{"formula": "BaSr(O2)2", "sg": "C2/m", "xc": "r2SCAN shifted to the HSE06 gap", "E_onset (direct absorption, α = 1/μm) [eV]": 4.81, "calculated onset energy in excess of the band gap E_g [eV]": 0.11, "E_onset (direct absorption, α = 10/μm) [eV]": 5.72, "direct absorption coefficient at 589 nm [per μm]": 0.00, "theoretical maximum power conversion efficiency of a 0.5 μm thick solar cell from direct absorption [%]": 0.0}
{"formula": "KAlCr2O8", "sg": "P-3m1, #164", "xc": "r2SCAN shifted to the HSE06 gap", "E_onset (direct absorption, α = 1/μm) [eV]": 3.81, "calculated onset energy in excess of the band gap E_g [eV]": 0.17, "E_onset (direct absorption, α = 10/μm) [eV]": 4.00, "direct absorption coefficient at 589 nm [per μm]": 0.00, "theoretical maximum power conversion efficiency of a 0.5 μm thick solar cell from direct absorption [%]": 0.3}
{"formula": "Na9FeMo6O24", "sg": "R-3, #148", "xc": "r2SCAN+U shifted to the HSE06 gap", "E_onset (direct absorption, α = 1/μm) [eV]": 4.30, "calculated onset energy in excess of the band gap E_g [eV]": 0.26, "E_onset (direct absorption, α = 10/μm) [eV]": 4.90, "direct absorption coefficient at 589 nm [per μm]": 0.00, "theoretical maximum power conversion efficiency of a 0.5 μm thick solar cell from direct absorption [%]": 0.0}
{"formula": "KTlB2Br8", "sg": "R-3, #148", "xc": "r2SCAN shifted to the HSE06 gap + spin-orbit coupling", "E_onset (direct absorption, α = 1/μm) [eV]": 4.92, "calculated onset energy in excess of the band gap E_g [eV]": 0.06, "E_onset (direct absorption, α = 10/μm) [eV]": 5.08, "direct absorption coefficient at 589 nm [per μm]": 0.00, "theoretical maximum power conversion efficiency of a 0.5 μm thick solar cell from direct absorption [%]": 0.0}